Computed values

When Ru₂PtNiAl₄(112̄0) surface in R3̄m (10.5 Å film) is calculated with HSE03, the calculated E_gap is 0.0 eV.
When Co₂PdNi₄(112̄0) surface in R3m (3.8 Å film) is calculated with DFT (PBEsol), the calculated E_gap is 0.0 eV.
We ran HISS on Nb₃IrPt₂(110) surface in P4/mmm (6.0 Å film) and found that its calculated E_gap is 0.0 eV.
When AuInTe2 in I-42m is calculated with optPBE-vdW, the calculated E_gap is 1.0 eV.
When CaPd₂SiP(100) surface in I4mm (8.2 Å film) is calculated with r2SCAN meta-GGA, the calculated E_gap is 0.0 eV.
When CsTlF₂(010) surface in C2/m (8.3 Å film) is calculated with HSE12s, the calculated E_gap is 4.9 eV.
We ran HISS on ScSeCl in Pmmn and found that its calculated E_gap is 2.8 eV.
When HfTi₂SiO₈(010) surface in Imm2 (9.7 Å film) is calculated with WC, the calculated E_gap is 1.1 eV.
When LuScCu₂O₂SeS in Imm2 is calculated with HSE06 hybrid DFT, the calculated E_gap is 2.4 eV.
When Hf₂TiNbN₄(112̄0) surface in R3m (6.2 Å film) is calculated with r2SCAN+D3(BJ), the calculated E_gap is 0.0 eV.
We ran HISS on Au8Ag2InGa in C2/m and found that its calculated E_gap is 0.0 eV.
We ran HSE12s on Ra₂Si in Fm3̄m (remark: doubtful: the gap is so narrow that the bands may be crossed or inverted) and found that its calculated E_gap is 0.1 eV.